Computed values

At the DFT-LDA level, the point defect Ba_Rb in orthorhombic PdRb2Se2 in #71 (1 of 16 replaced) (remark: doubtful: it includes the strain energy of another functional's geometry) shows a ΔE_sub of -1.08 eV.